Simulation summary

compound & symmetry & system & functional & remark & result \\
\hline
InAl₂BP₄ & R3m, no. 160 & V_{B}× center, 32-atom cell, chemical potentials of the pure elements & r2SCAN+D3(BJ)-ATM & - & formation energy E_f 1.33 eV \\
Ag3Cu & P4/nmm & (001) surface, 15.3 Å film & r2SCAN+SOC & doubtful: it includes the strain energy of another functional's geometry & surface formation energy 1.02 J/m^2 \\
BaO₁₀ & P4/mmm, no. 123 & - & r2SCAN+D3(BJ) & - & a-axis length 6.088 angstrom; c 5.098 angstrom; crystal density 2.613 g/cm^3; average nearest-neighbor distance ⟨dNN⟩ 1.375 angstrom; mean Ba–neighbor distance (8 nearest neighbors) 2.635 angstrom \\
Ta₂WMo (110) surface & P4mm, no. 99 & d_slab = 4.5 Å & r2SCAN & - & surface formation energy 2.99 J/m^2 \\
In₇GaTe₃Se₅ & P3m1, no. 156 & V_{In}× center (site 2 of 7), 48-atom cell, chemical potentials of the pure elements & SevenNet-0 (machine-learned potential) & doubtful: it includes the strain energy of another functional's geometry & formation energy E_f 0.73 eV \\
TaRh₂Zn & I4/mmm, no. 139 & - & r2SCAN & - & a-axis length 4.094 angstrom; c 6.924 angstrom \\
CdSn6ZnO8 & Pm & neutral Sn vacancy (site 6 of 6), 32-atom cell & r2SCAN+D3(BJ) & - & near-Fermi-level density of states (DOS, window half-width ≈ 0.4 eV) 0.128 states/eV per atom \\
Sc₆In₂N & Fm3̄m, no. 225 & V_{N}× center, 36-atom simulation cell & HSE06 & - & near-Fermi-level density of states (DOS, window half-width ≈ 0.4 eV) 0.814 states/eV per atom \\
Ti₃Pt₂Zn & Pmma, no. 51 & - & r2SCAN+rVV10 & - & near-Fermi-level density of states (DOS, window half-width ≈ 0.4 eV) 0.633 states/eV per atom; spin polarization P close to the Fermi level 11.91 %; largest atomic spin magnetic moment 0.665 μB \\
Zr₂Co₂Al & Immm, no. 71 & V_{Zr}× center, 30-atom simulation cell & r2SCAN & - & average outward movement of the atoms coordinating the defect site 0.007 angstrom; greatest distance moved by any host atom 0.162 angstrom \\
RaCdSbF & P4/nmm, no. 129 & V_{F}× center, 32-atom simulation cell & r2SCAN+D3(BJ)-ATM & doubtful & total magnetization of the cell 0.500 μB; largest atomic spin magnetic moment 0.012 μB \\
K2RbAg3O6 & P2/m & - & r2SCAN-L & - & average electron effective mass 0.80 m_0 \\
tetragonal spinel ZnV₂O₄ & - & Cr_{V} center, 1 out of 8 & HSE06 & doubtful: it includes the strain energy of another functional's geometry & substitution energy 0.99 eV \\
A15 V₃Au & - & Mg_{Au} center, 1 out of 8 & r2SCAN+SOC & - & near-Fermi-level density of states (DOS, window half-width ≈ 0.4 eV) 1.252 states/eV per atom \\
TaPd & P4/nmm & (100) surface, 9.8 Å film & CHGNet 0.3.0 (machine-learned potential) & - & surface formation energy 1.76 J/m^2 \\
U₂Cu₄As₅ (101) surface & I4/mmm, no. 139 & d_slab = 3.9 Å & r2SCAN & - & magnetization M 0.32 μB per atom \\
La₂Cu₅Au & Amm2, no. 38 & - & r2SCAN & - & crystal density 8.410 g/cm^3; average nearest-neighbor distance ⟨dNN⟩ 2.641 angstrom; a-axis length 4.325 angstrom; lattice parameter b 6.361 angstrom; c 11.37 angstrom; mean Au–neighbor distance (12 nearest neighbors) 3.016 angstrom \\
Ga₅Al₂As₅Sb₂ & Cm, no. 8 & V_{Sb}× center (next to 3 Al and 1 Ga), 42-atom cell, chemical potentials of the pure elements & r2SCAN & doubtful & formation energy E_f 2.78 eV \\
CsZnI₃ (110) surface & C2/m, no. 12 & d_slab = 8.2 Å & HSEsol & - & calculated Eg 4.41 eV \\
Ba4BiI5 & Immm & neutral I vacancy (4-fold site), 30-atom cell, from the pure elements & r2SCAN+D3(BJ)-ATM & - & formation energy E_f 4.14 eV \\
MgZn₂WN₄ & I4̄2m, no. 121 & - & r2SCAN+rVV10+SOC & - & directionally averaged hole effective mass (harmonic mean) 0.895 m_0 \\
Ca₂Pd₂Bi & - & (100) surface slab, slab thickness of about 8 Å, indexed in the ordered cell, Ca atoms nearest the surface replaced with Mg & PBEsol & - & vacuum work function 3.65 eV \\
Mn₃Rh₂Pt & P3̄m1, no. 164 & - & r2SCAN & - & lowest ω_opt(Γ) (< 0 if imaginary) 74.42 cm⁻¹ \\
Cd4Zn3S6Se & R3m & neutral Se-on-S antisite (site 1 of 6), 42-atom cell, from the pure elements & PBEsol & - & formation energy E_f 0.28 eV \\
Fe₃CoNi₆ (010) surface & P2₁/m, no. 11 & d_slab = 4.0 Å & WC & - & magnetization M 1.46 μB per atom \\
La2W3O12 & C2/c & Cd substituting for La, 1 in 4 & r2SCAN & doubtful: the cell isn't fully relaxed & total magnetization of the cell 1 μB; largest atomic spin magnetic moment 0.504 μB \\
La₂ZnN₂ & I4/mmm, no. 139 & P_{N} center, 1 out of 10 & SOGGA & doubtful: it includes the strain energy of another functional's geometry & substitution energy 0.97 eV \\
MnCoGe (101̄0) surface & P6₃/mmc, no. 194 & d_slab = 3.5 Å & PBEsol+SOC & - & surface formation energy 2.09 J/m^2 \\
Ti3C2O & C2/m & (010) surface, 9.1 Å film & PBEsol & - & vacuum work function 3.29 eV \\
Cu3Au-type Pt₃Sn (311) surface & - & d_slab = 6.0 Å & vdW-DF2 & doubtful: it includes the strain energy of another functional's geometry & surface formation energy 0.83 J/m^2 \\
anti-CdCl2-type dicesium oxide (112̄0) surface & R3̄m, no. 166 & d_slab = 12.4 Å & TPSS & - & ionization potential (IP) 2.02 eV \\
AuRhO₂ & P6₃/mmc, no. 194 & - & MACE-MPA-0 (machine-learned potential) & - & lowest ω_opt(Γ) (< 0 if imaginary) 52.54 cm⁻¹ \\